Computed values

[r²SCAN] trigonal C3 Hf1 Ti2 (P-3m1): ρph(300 K) along the best-conducting direction (r2SCAN) = 12.75 micro-ohm cm, resistivity ratio of the least conductive to the most conductive direction at the r2SCAN level = 1.08, r2SCAN electron-phonon resistivity at 77 K in the Ziman approximation = 0.65 micro-ohm cm, r2SCAN phonon-limited TCR at 300 K = 0.529 % per K, Drude relaxation time at 300 K (r2SCAN) = 25.6 fs, plasma energy ħω_p (r2SCAN) = 3.78 eV
[r²SCAN] LiNi2Al (I4/mmm): ρph(300 K) along the best-conducting direction (r2SCAN) = 2.87 micro-ohm cm, resistivity ratio of the least conductive to the most conductive direction at the r2SCAN level = 1.78, r2SCAN electron-phonon resistivity at 77 K in the Ziman approximation = 0.52 micro-ohm cm, r2SCAN phonon-limited TCR at 300 K = 0.389 % per K, Drude relaxation time at 300 K (r2SCAN) = 30.9 fs, plasma energy ħω_p (r2SCAN) = 6.25 eV
[r²SCAN] orthorhombic Ge1 O6 Tl3 (Cmc2_1): ρph(300 K) along the best-conducting direction (r2SCAN) = 48.54 micro-ohm cm, resistivity ratio of the least conductive to the most conductive direction at the r2SCAN level = 1.93, r2SCAN electron-phonon resistivity at 77 K in the Ziman approximation = 8.42 micro-ohm cm, r2SCAN phonon-limited TCR at 300 K = 0.406 % per K, Drude relaxation time at 300 K (r2SCAN) = 11.2 fs, plasma energy ħω_p (r2SCAN) = 2.49 eV
[r²SCAN] hexagonal HoGa2 (holmium digallide) (P6/mmm): ρph(300 K) along the best-conducting direction (r2SCAN) = 25.06 micro-ohm cm, resistivity ratio of the least conductive to the most conductive direction at the r2SCAN level = 2.07, r2SCAN electron-phonon resistivity at 77 K in the Ziman approximation = 6.50 micro-ohm cm, r2SCAN phonon-limited TCR at 300 K = 0.344 % per K, Drude relaxation time at 300 K (r2SCAN) = 6.5 fs, plasma energy ħω_p (r2SCAN) = 4.98 eV
[r²SCAN] orthorhombic B5 Ni1 V3 (Cmcm): ρph(300 K) along the best-conducting direction (r2SCAN) = 19.54 micro-ohm cm
[r²SCAN] monoclinic Bi1 Tl1 (P2_1/m): ρph(300 K) along the best-conducting direction (r2SCAN) = 43.60 micro-ohm cm, resistivity ratio of the least conductive to the most conductive direction at the r2SCAN level = 2.74, r2SCAN electron-phonon resistivity at 77 K in the Ziman approximation = 17.90 micro-ohm cm, r2SCAN phonon-limited TCR at 300 K = 0.335 % per K, Drude relaxation time at 300 K (r2SCAN) = 2.6 fs, plasma energy ħω_p (r2SCAN) = 5.05 eV
[r²SCAN] orthorhombic B1 C9 Li2 (Amm2): ρph(300 K) along the best-conducting direction (r2SCAN) = 4.16 micro-ohm cm, resistivity ratio of the least conductive to the most conductive direction at the r2SCAN level = 5.33, r2SCAN electron-phonon resistivity at 77 K in the Ziman approximation = 0.35 micro-ohm cm, temperature coefficient of the phonon-limited resistivity at 300 K = 0.636 % per K, Drude relaxation time at 300 K (r2SCAN) = 44.4 fs, plasma energy ħω_p (r2SCAN) = 4.05 eV
[r²SCAN] tetragonal Al10 Ga3 Hf1 Lu1 Zn1 (P4mm): ρph(300 K) along the best-conducting direction (r2SCAN) = 10.03 micro-ohm cm, resistivity ratio of the least conductive to the most conductive direction at the r2SCAN level = 2.55, r2SCAN electron-phonon resistivity at 77 K in the Ziman approximation = 1.53 micro-ohm cm, r2SCAN phonon-limited TCR at 300 K = 0.384 % per K, Drude relaxation time at 300 K (r2SCAN) = 11.8 fs, plasma energy ħω_p (r2SCAN) = 5.75 eV
[r²SCAN] monoclinic B2 Ir1 La2 Ni1 (P2_1): ρph(300 K) along the best-conducting direction (r2SCAN) = 107.27 micro-ohm cm, resistivity ratio of the least conductive to the most conductive direction at the r2SCAN level = 3.28, r2SCAN electron-phonon resistivity at 77 K in the Ziman approximation = 24.64 micro-ohm cm, r2SCAN phonon-limited TCR at 300 K = 0.383 % per K, Drude relaxation time at 300 K (r2SCAN) = 7.3 fs, plasma energy ħω_p (r2SCAN) = 2.14 eV
[r²SCAN] monoclinic Ni2 Pm5 (C2/c): ρph(300 K) along the best-conducting direction (r2SCAN) = 231.72 micro-ohm cm
[r²SCAN] tetragonal As1 In1 Pd5 (P4/mmm): ρph(300 K) along the best-conducting direction (r2SCAN) = 9.79 micro-ohm cm, resistivity ratio of the least conductive to the most conductive direction at the r2SCAN level = 1.56, r2SCAN electron-phonon resistivity at 77 K in the Ziman approximation = 2.35 micro-ohm cm, r2SCAN phonon-limited TCR at 300 K = 0.352 % per K, Drude relaxation time at 300 K (r2SCAN) = 35.5 fs, plasma energy ħω_p (r2SCAN) = 3.27 eV
[r²SCAN] tetragonal Ac4 As1 S3 (I4/mmm): ρph(300 K) along the best-conducting direction (r2SCAN) = 18.83 micro-ohm cm, resistivity ratio of the least conductive to the most conductive direction at the r2SCAN level = 1.07, r2SCAN electron-phonon resistivity at 77 K in the Ziman approximation = 3.63 micro-ohm cm, r2SCAN phonon-limited TCR at 300 K = 0.352 % per K, Drude relaxation time at 300 K (r2SCAN) = 10.1 fs, plasma energy ħω_p (r2SCAN) = 5.02 eV
[r²SCAN] ScTiNbB6 (R3m): ρph(300 K) along the best-conducting direction (r2SCAN) = 7.97 micro-ohm cm, resistivity ratio of the least conductive to the most conductive direction at the r2SCAN level = 1.04, r2SCAN electron-phonon resistivity at 77 K in the Ziman approximation = 0.32 micro-ohm cm, r2SCAN phonon-limited TCR at 300 K = 0.519 % per K, Drude relaxation time at 300 K (r2SCAN) = 52.1 fs, plasma energy ħω_p (r2SCAN) = 3.41 eV
[r²SCAN] hexagonal In1 S2 Ta1 (P-6m2): ρph(300 K) along the best-conducting direction (r2SCAN) = 39.86 micro-ohm cm, resistivity ratio of the least conductive to the most conductive direction at the r2SCAN level = 1.38, r2SCAN electron-phonon resistivity at 77 K in the Ziman approximation = 8.58 micro-ohm cm, r2SCAN phonon-limited TCR at 300 K = 0.358 % per K, Drude relaxation time at 300 K (r2SCAN) = 7.8 fs, plasma energy ħω_p (r2SCAN) = 3.78 eV
[r²SCAN] cubic Mg1 O8 Sc5 (F-43m): ρph(300 K) along the best-conducting direction (r2SCAN) = 51.57 micro-ohm cm, resistivity ratio of the least conductive to the most conductive direction at the r2SCAN level = 1.00, r2SCAN electron-phonon resistivity at 77 K in the Ziman approximation = 2.47 micro-ohm cm, r2SCAN phonon-limited TCR at 300 K = 0.473 % per K, Drude relaxation time at 300 K (r2SCAN) = 15.7 fs, plasma energy ħω_p (r2SCAN) = 2.46 eV
[r²SCAN] rock salt zirconium monocarbide: ρph(300 K) along the best-conducting direction (r2SCAN) = 18.22 micro-ohm cm, resistivity ratio of the least conductive to the most conductive direction at the r2SCAN level = 1.00, r2SCAN electron-phonon resistivity at 77 K in the Ziman approximation = 0.92 micro-ohm cm, r2SCAN phonon-limited TCR at 300 K = 0.504 % per K, Drude relaxation time at 300 K (r2SCAN) = 25.9 fs, plasma energy ħω_p (r2SCAN) = 3.22 eV